Calculated properties

Calculations on RuSi (Pm-3m) (0.2 at.% excess Si) with PBEsol + transition-state theory with r2SCAN vibrations (remark: the same calculation in r2SCAN missed its lab check on diffusion in compounds; a lower path may exist) yield a diffusion activation energy Q at 300 °C for net transport of entire formula units (not tracer diffusion) of 4.10 eV, a lg(D/(cm²/s)) for net, non-tracer transport of entire formula units, T = 100 °C of -54.8, a lg(D/(cm²/s)) for net, non-tracer transport of entire formula units, T = 300 °C of -35.6 and a lg(D/(cm²/s)) for net, non-tracer transport of entire formula units, T = 400 °C of -30.2.
Calculations on the reaction N-H* + HfCpCl3 → N-Hf(C5H5)Cl2* + HCl (HfCpCl3 = trichloro(cyclopentadienyl)hafnium) on non-crystalline Si₃N₄ with 4.3 surface NH₂ and 4.3 surface NH per square nanometer (lateral cell area: 1.16 nm²) with rev-vdW-DF2//r2SCAN+rVV10 (remark: not checked against measurements; its edge-sharing tetrahedra may be unusually reactive; one patch of a glass that a learned potential made; the adsorbed by-product has given its proton to another atom; the slab has a lower form) yield an E(adsorbed products) − E(separated reactants) of -0.74 eV and an energy required to desorb the gaseous product of 0.60 eV.
With r2SCAN meta-GGA, we obtain for an O atom (bonded to 1 In, 1 Ga and 2 Zn at 1.91 to 2.35 Å) in a-InGaZnO₄ (no defects, quench #7) (remark: such values missed their lab check; a learned potential made the glass) a C_Q(¹⁷O) of -1.25 MHz and a quadrupolar asymmetry of 0.69.
Calculations on polar orthorhombic (Pca21) ZrO2 with Ce on 6.25% of the cation sites ((111) film at +2% biaxial strain, one quasi-random Zr30Ce2O64 cell, single domain, axis 1 the long one and 3 along the polarization as counted from fluorite) with r2SCAN meta-GGA (remark: not checked against measurements) yield an elastic stiffness C11 of 253 GPa, an elastic stiffness C22 of 358 GPa, an elastic stiffness C33 of 359 GPa, an elastic stiffness C23 of 112 GPa, an elastic stiffness C13 of 66 GPa and an elastic stiffness C12 of 89 GPa.
With rev-vdW-DF2 on r2SCAN+rVV10 geometries, we obtain for one N2 molecule in fluorinated silica glass (SiOF) at 7 at.% F (simulated as Si₃₆F₈O₆₈) (at the migration bottleneck of one glass model, inside a ring with 8 Si and 8 O members, centred 2.42 Å from the nearest atom before gas insertion, tightest contact 2.73 Å from guest N to host O) (remark: not checked against measurements; the glass is a bond-switching model) an activation energy for permeation, from the gas phase to the top of the easiest path through the glass of 0.40 eV and an E_TS − E_min for diffusion (TS: highest point of the easiest path through the glass, min: lowest-energy site) of 0.65 eV.
With r2SCAN on r2SCAN+rVV10 geometries, we obtain for a surface Al atom (bonded to 9 Al, and to Hf of the adsorbate; 0.1 Å above the adsorbate-free surface's top heavy atom; one of 2 alike) beside intact adsorbed Hf(NMe2)4 on clean (111) surface of aluminum (areal coverage of 0.91 per square nanometer) a ground-state QTAIM charge of Al of -0.23 e and a q_Bader(Al) with the core hole (hole charge included) of -1.58 e.
With r2SCAN on HSE06 geometries, we obtain for a pair made of substitutional nitrogen and a hydrogen interstitial in cubic diamond (C) (charge +1, spin 1/2, about C3v symmetry, nucleus: C with 1 H at 1.20 Å and 3 C at 1.48 Å, with the most spin) a Voronoi atomic spin population ρ of 0.411 electrons.
Calculations on the reaction Pt(CH3)2(cod)* + H* → Pt(CH3)(cod)* + CH4* on Si-terminated PtSi(011) (axes b < a < c) (cod: 1,5-cyclooctadiene) with harmonic transition-state theory on r2SCAN+rVV10//rev-vdW-DF2 (remark: the same calculation in rev-vdW-DF2 missed its lab check on barriers) yield a log10 of the forward rate constant in site⁻¹ s⁻¹ at 200 °C and unit coverages of 2.0, a log10 of the forward rate constant in site⁻¹ s⁻¹ at 300 °C and unit coverages of 3.8, a log10 of the forward rate constant in site⁻¹ s⁻¹ at 400 °C and unit coverages of 5.1 and a log10 of the reverse reaction rate per site in s⁻¹ at unit coverages and 300 °C of -0.5.
Calculations on CHCC(C)CC adsorbed on the Ru(101̄1) surface with rev-vdW-DF2 (remark: this method missed its lab check) yield a formation energy relative to CH₄(g) and H₂(g) of 7.16 eV.
Calculations on the etch step (*O)2SiF2 + CF4(g) → (*O)SiF3 + *OCF3 (CF4 breaking the Si-O back bond; once the site has reacted with 1 HF) on amorphous SiO₂ with a surface OH concentration of 4.1 × 10¹⁴ cm⁻² (at the silicon atom that originally has 1.57 and 1.58 Å Si-F bonds and 1.60 and 1.61 Å Si-O bonds, losing the 1.61 Å bond, 1.45 nm² per cell) with RPBE//r2SCAN+rVV10 (remark: not checked against measurements; one patch of a glass that a learned potential made; one site of one small amorphous model; the surface is metastable, as it has a lower form) yield a ΔE_ads prior to reaction (< 0 when bound) of 0.46 eV, an E(product) − E(separated reactants) of 0.04 eV and a net energy change from non-interacting reactants to product at the preferred site among those tested of -0.01 eV.
With transition-state theory on RPBE//r2SCAN+rVV10, we obtain for the ligand transfer F* + SiCl4 → Cl* + SiFCl3, which hands Cl to a top In atom (originally bonded to 6 F) on InF₃(011̄2) slab (lateral cell area of 1.17 nm²) (remark: r2SCAN+rVV10 missed its lab check on barriers) a log10(rate/s⁻¹) per free site, from the gas at 1 Torr and 150 °C of -10.4, a log10(rate/s⁻¹) per free site, from the gas at 1 Torr and 250 °C of -8.2 and a log10(rate/s⁻¹) per free site, from the gas at 1 Torr and 350 °C of -6.6.
Calculations on the second intermediate in the aqueous cleavage of the Ge-N bond of Ge(OH)3-NHGeH3 (a cluster model of germanium oxynitride) by F⁻ (3 further explicit waters, etchant at 1 mol/L, associative path; at this point: adduct) with B3LYP-D4/C-PCM yield a distance between the central Ge and the leaving N of 2.016 Å, a new-bond length d(Ge–F) of 1.876 Å and a ∠(new ligand–central atom–leaving group) of 175 °.
Calculations on nitrogen-doped penta-PdS₂ monolayer, nitrogen on the sulfur site, free-standing with rev-vdW-DF2 (remark: a lower bound, as the guest's own compounds aren't counted; not checked against measurements) yield a neutral-state formation energy, S-rich, relative to N₂ gas for N of 2.01 eV and a neutral-state formation energy, Pd-rich, relative to N₂ gas for N of 1.72 eV.
Calculations on CH₃CH₂CH₂CH₂ adsorbed on the Co(0001) surface with rev-vdW-DF2 (remark: this method missed its lab check) yield a formation energy relative to CH₄(g) and H₂(g) of 2.02 eV.
With r2SCAN meta-GGA, we obtain for vacancy-mediated migration of germanium in CuAl₂ (No. 140) (replacing aluminum, with an aluminum-site vacancy as its partner) a Q_B(Ge, TS) from Bader charge analysis of -1.04 e, a transition-state germanium magnetic moment of 0.0 μB, a transition-state relaxation volume of 1.6 Å^3, a closest Ge-Cu contact in the saddle-point configuration of 2.33 Å and a closest Ge-Al contact in the saddle-point configuration of 2.50 Å.
With RPBE + transition-state theory with r2SCAN vibrations, we obtain for OsAl (No. 221) (stoichiometric composition) (remark: the same calculation in r2SCAN missed its lab check on diffusion in compounds; uses lower magnetic states in which it wasn't relaxed; a lower path may exist) a diffusion activation energy Q at 300 °C for net transport of entire formula units (not tracer diffusion) of 4.85 eV, a lg(D/(cm²/s)) for net, non-tracer transport of entire formula units, T = 100 °C of -63.6, a lg(D/(cm²/s)) for net, non-tracer transport of entire formula units, T = 300 °C of -40.8 and a lg(D/(cm²/s)) for net, non-tracer transport of entire formula units, T = 400 °C of -34.5.